the reaction SiCl2N(CH3)2* → N(CH3)2* + SiCl2* on Co/Si-terminated CoSi2(110) by rev-vdW-DF2 (remark: not checked against measurements) => ΔE of reaction with adsorbates at infinite separation -0.01 eV
the reaction cyclo[C(CHCH2)CCCHCH]* → cyclo[C(CHCH)CCCHCH]* + H* on Al-terminated NiAl(100) by RPBE//rev-vdW-DF2 (remark: not checked against measurements) => ΔE of reaction with adsorbates at infinite separation -0.41 eV
amorphous ZnSnO3, reaction Sn-O + H2O → Sn-OH + H-O of one molecule with one Sn-O bond, lowest found in a search over such bonds by PBE0-D3(BJ) on r2SCAN+rVV10 geometries (remark: the same calculation in r2SCAN+rVV10 missed its lab check on reaction energies; a learned potential made the glass; the search is unsure in glasses with a metal; the attacked bond doesn't fully break) => net reaction energy E_rxn (reference: molecule in vacuum and empty glass matrix, negative values favorable) -0.15 eV
surface reaction SiH2I2* → SiHI2* + H* over PtSi(011), Si-terminated, axes b < a < c, with a preadsorbed Cl density of 6.3 per nm², lateral cell area: 1.58 nm² by rev-vdW-DF2 (remark: not checked against measurements; the surface itself rearranges) => ΔE of reaction with adsorbates at infinite separation 0.27 eV
CH3CH2OH* → CH3CH2O* + H* on Mo(110) precovered with 1.8 CH2CHCHCH2/nm², lateral cell area: 1.12 nm² by optB88-vdW//rev-vdW-DF2 (remark: not checked against measurements; the layer has a lower arrangement that the search missed) => ΔE of reaction with adsorbates at infinite separation -1.68 eV
reaction AlH(N(CH3)2)2* → Al(N(CH3)2)2* + H* on Al/Ru-terminated RuAl(110) by rev-vdW-DF2 (remark: this method puts whole depositions too far uphill) => ΔE of reaction with adsorbates at infinite separation 0.21 eV
OH-terminated amorphous Ta2O5 (4.7 OH/nm²), reaction O-Zr(NMe2)3* + H2O → O-Zr(NMe2)2(OH)* + HNMe2 (co-reactant's ligand exchange; following O-H* + Zr(NMe2)4 → O-Zr(NMe2)3* + HNMe2; the grafted Zr is bonded to two O and one OH of the surface), lateral cell area of 1.27 nm² by RPBE//r2SCAN+rVV10 (remark: not checked against measurements; one patch of a glass that a learned potential made; other bonds change too; the reference surface relaxed to a lower form; the starting fragment isn't quite the equation's) => reaction energy after desorption of the gaseous product, relative to the separated reactants -1.02 eV, energy of reaction from isolated reactants to adsorbed products, before any product desorbs -1.01 eV, energy of desorption of the gaseous product 0.00 eV
H-covered Ge(110) with one adatom bound to each topmost Ge, etch step (*Ge)(*GeH)GeBr2 → the surface without it + GeBr2(g) (GeBr2 leaving; once the site has reacted with 1 HBr), 1.36 nm² slab model by HSE06-D3(BJ)//r2SCAN+rVV10 with a ωB97M-V cluster correction (remark: r2SCAN+rVV10 missed its lab check on desorption) => ΔE_rxn (to separated products) 0.77 eV, desorption energy E_des of the volatile product 0.67 eV
surface reaction Si2H6(ads) + F(ads) → SiH3SiH2(ads) + HF(ads) on Si/Ti-terminated Ti5Si3(0001) by r2SCAN+rVV10//rev-vdW-DF2 (remark: not checked against measurements; run without spin, with rev-vdW-DF2's change with spin added; the program warned about an electronic state) => ΔE of reaction with adsorbates at infinite separation 2.09 eV
the reaction Ti(CH2)(CH3)Cp2* → Ti(CH3)Cp2* + CH2* on Si/Ti-terminated C54-TiSi2(131) (axes a < b < c) by rev-vdW-DF2 (remark: this method puts whole depositions too far uphill; an adsorbate's ring lies on the surface, and has nearly left its metal) => ΔE of reaction with adsorbates at infinite separation -1.09 eV
elementary step CH3CH(CH2)CH3* → CH3C(CH2)CH3* + H* on the Al/Cu-terminated θ-CuAl2(101) surface by RPBE//rev-vdW-DF2 (remark: not checked against measurements) => ΔE of reaction with adsorbates at infinite separation 0.58 eV
dissociation of adsorbed CO into C* and O* on Al/Co-terminated CoAl(110) precovered with 6.6 CO nm⁻², lateral cell area: 0.91 nm² by rev-vdW-DF2 (remark: not checked against measurements; the layer rearranges into a higher form than its reference, and a lower one may exist) => ΔE of reaction with adsorbates at infinite separation -0.09 eV
3/4-ML F-covered GaN(0001) (ML = one F per top Ga), etch step *GaF + HCl(g) → *GaF-Cl + H (on 1 N), where Cl is shared with Ga (HCl splitting its H-Cl bond), 1.05 nm² cell, Ga site starting with one 1.77 Å bond to F and 1.95, 1.97 and 1.97 Å bonds to N by r2SCAN+rVV10 (remark: not checked against measurements; other bonds change too; the polar slab has an unscreened field) => ΔE from the separated reactants to the product -1.10 eV
amorphous WO3 network, reaction W-O + H2O → W-OH + H-O of one molecule with one W-O bond, for one 1.76 Å W–O bond chosen for its low-energy transition state, attacked W coordinated by 5 O, leaving O by 2 W, W–O–W angle 126° by r2SCAN on r2SCAN+rVV10 geometries (remark: the same calculation in r2SCAN+rVV10 missed its lab check on reaction energies; a learned potential made the glass; other bonds change too; its cells are open ones, with large voids; the search is unsure in glasses with a metal) => net reaction energy E_rxn (reference: molecule in vacuum and empty glass matrix, negative values favorable) -1.04 eV
CH3CCHC(CH3)O(ads) → CH3CCHCCH3(ads) + O(ads) on Al-terminated Ni2Al3(10-11) by optB88-vdW//rev-vdW-DF2 (remark: not checked against measurements) => ΔE of reaction with adsorbates at infinite separation -1.63 eV
decomposition of adsorbed CCCH(O)O to adsorbed HCOO and adsorbed C2 on the Ir(100) surface by optB88-vdW//rev-vdW-DF2 (remark: not checked against measurements) => ΔE of reaction with adsorbates at infinite separation -0.87 eV
clean W(110), reaction InMe3 → InMe2* + Me* (dissociative adsorption), lateral cell area of 1.13 nm² by r2SCAN+rVV10 (remark: not checked against measurements; other bonds change too) => ΔE_rxn from the separated reactants to the product -4.18 eV
amorphous As2Se3 network, reaction As-As + HF → As-F + H-As of one molecule with one As-As bond, bond length 2.51 Å at one typical site, As under attack bonded to 2 Se and 1 As, leaving As to 2 Se and 1 As, inclined 94° and 101° to the bond by PBE0-D3(BJ) on r2SCAN+rVV10 geometries (remark: the same calculation in r2SCAN+rVV10 missed its lab check on reaction energies; a learned potential made the glass) => net reaction energy E_rxn (reference: molecule in vacuum and empty glass matrix, negative values favorable) 0.80 eV
the reaction Al(C2H5)2(Cp)* → Al(C2H5)(Cp)* + C2H5* on Al/Cu-terminated η2-CuAl(001) (axes b < c < a) by r2SCAN+rVV10//rev-vdW-DF2 (remark: this method puts whole depositions too far uphill; an adsorbate's ring lies on the surface, and has nearly left its metal) => ΔE of reaction with adsorbates at infinite separation -0.08 eV
amorphous SiOₓ with x = 1.5 (modelled as Si44O66), reaction Si-Si + H2 → Si-H + H-Si of one molecule with one Si-Si bond, at one 2.36 Å bond picked for a low transition state and for a low product, with the attacked Si bonded to 2 O and 2 Si, and the leaving Si to 2 O and 2 Si at angles of 100°, 101° and 108° to the bond by rev-vdW-DF2 on r2SCAN+rVV10 geometries (remark: the same calculation in r2SCAN+rVV10 missed its lab check on reaction energies; the glass is a bond-switching model) => net reaction energy E_rxn (reference: molecule in vacuum and empty glass matrix, negative values favorable) -0.68 eV
bond cleavage in N2O* to yield NO* and N* on Rh(111) with an acetylacetonate adlayer of 1.9 ligands nm⁻², 1.57 nm² cell, acac: acetylacetonate by r2SCAN+rVV10//rev-vdW-DF2 (remark: not checked against measurements; the slab's lower magnetic state isn't used) => ΔE of reaction with adsorbates at infinite separation -2.08 eV
Si(100)-(2×1):Cl with one Cl per dimer atom, etch step (*Si)2(*SiCl)SiCl + HCl(g) → (*Si)(*SiCl)SiCl2 + *SiH (HCl breaking the Si-Si back bond; doped with As; As in place of a subsurface Si, two bonds from the site), 1.18 nm² slab model by HSE06-D3(BJ)//r2SCAN+rVV10 (remark: not checked against measurements; a state is metallic, and so sensitive to the k-mesh; for very heavy doping, and the dopant's effect is uncertain by about 0.1 eV; its electronic state is in doubt; other bonds change too; the product probably lies well above its usual form) => reaction energy ΔEr (product relative to isolated reactants) 0.88 eV
amorphous HfSiO4, reaction Hf-O + CH3OH → Hf-OCH3 + H-O of one molecule with one Hf-O bond, at one 2 Å bond picked for a low transition state, with the attacked Hf bonded to 6 O, and the leaving O to 1 Si and 1 Hf at an angle of 164° to the bond by r2SCAN on r2SCAN+rVV10 geometries (remark: the same calculation in r2SCAN+rVV10 missed its lab check on reaction energies; a learned potential made the glass; other bonds change too; the search is unsure in glasses with a metal) => net reaction energy E_rxn (reference: molecule in vacuum and empty glass matrix, negative values favorable) -0.62 eV
NH2/NH-terminated β-Si3N4(0001) (6.0 NH2 nm⁻², 6.0 NH nm⁻²), reaction N-H* + VCl4 → N-VCl3* + HCl (first ligand exchange), lateral cell area of 1.50 nm² by RPBE//r2SCAN+rVV10 (remark: not checked against measurements; other bonds change too) => reaction energy after desorption of the gaseous product, relative to the separated reactants 0.36 eV, energy of reaction from isolated reactants to adsorbed products, before any product desorbs 0.08 eV, energy of desorption of the gaseous product 0.28 eV
amorphous La2Si2O7 network, reaction Si-O + H2S → Si-SH + H-O of one molecule with one Si-O bond, a single typical 1.66 Å bond between the attacked Si (bound to 4 O) and the leaving O (bound to 2 Si, bond angle 118°) by r2SCAN+rVV10 (remark: this method missed its lab check on reaction energies; a learned potential made the glass; other bonds change too; the search is unsure in glasses with a metal) => net reaction energy E_rxn (reference: molecule in vacuum and empty glass matrix, negative values favorable) 1.72 eV
*MoCl5 + *Si → *MoCl4 + *SiCl on MoSi2(110), tetragonal, Mo/Si-terminated by r2SCAN+rVV10//rev-vdW-DF2 (remark: this method puts whole depositions too far uphill) => ΔE of reaction with adsorbates at infinite separation -0.22 eV
the reaction [CH3][N]1[SiH]2[N]([CH3])[C]12[CH3]* → cyclo[C(CH3)N(CH3)SiHN(CH3)]* on Co(0001) by r2SCAN+rVV10//rev-vdW-DF2 (remark: not checked against measurements) => ΔE of reaction with adsorbates at infinite separation 0.47 eV
elementary step CH3OH* → CH3O* + H* on the Ru(0001) surface precovered by 1.9 chd nm⁻², 1.59 nm² cell, chd: 1,3-cyclohexadiene by r2SCAN+rVV10//rev-vdW-DF2 (remark: not checked against measurements) => ΔE of reaction with adsorbates at infinite separation -0.77 eV
slab of AlN(10-10) with one OH adsorbed at each top-layer Al site and one H at each top-layer N site, etch step *NH + HBr(g) → Br (held as an anion, near the surface but with no covalent bond to it) + *NH-H (HBr splitting its H-Br bond), 0.93 nm² slab model by r2SCAN+rVV10 (remark: not checked against measurements; other bonds change too; the surface is metastable, as it has a lower form) => reaction energy ΔEr (product relative to isolated reactants) -0.95 eV
hydroxylated wurtzite ZnO(0001), OH_br density = 5.6 nm⁻² (br = bridging), reaction O-InMe(dmp)* + H2O → O-In(OH)(dmp)* + CH4 (co-reactant's ligand exchange; following O-H* + InMe2(dmp) → O-InMe(dmp)* + CH4; the grafted In is bonded to one O and one OH of the surface; dmp = 3-dimethylaminopropyl), lateral cell area of 1.08 nm² by ωB97M-V//r2SCAN+rVV10 (remark: not checked against measurements; other bonds change too; the polar slab has an unscreened field; the reference surface relaxed to a lower form) => reaction energy after desorption of the gaseous product, relative to the separated reactants -0.47 eV, energy of reaction from isolated reactants to adsorbed products, before any product desorbs -0.61 eV, energy of desorption of the gaseous product 0.14 eV
reaction TaCp2* + H* → Ta(Cp)* + CpH* on N-terminated ε-TaN(10-11) by rev-vdW-DF2 (remark: this method puts whole depositions too far uphill) => ΔE of reaction with adsorbates at infinite separation 0.49 eV
(0001)-oriented α-Al2O3 with a hydroxylated surface, 15.3 bridge-bonded OH per nm², reaction O-H* + Co(iPr-amd)2 → O-Co(iPr-amd)* + HiPr-amd (first ligand exchange; iPr-amd = N,N'-diisopropylacetamidinato), lateral cell area of 1.37 nm² by r2SCAN+rVV10 (remark: not checked against measurements) => reaction energy after desorption of the gaseous product, relative to the separated reactants -0.07 eV, energy of reaction from isolated reactants to isolated products, at the best site identified -0.61 eV, energy of reaction from isolated reactants to adsorbed products, before any product desorbs -1.15 eV, energy of desorption of the gaseous product 1.08 eV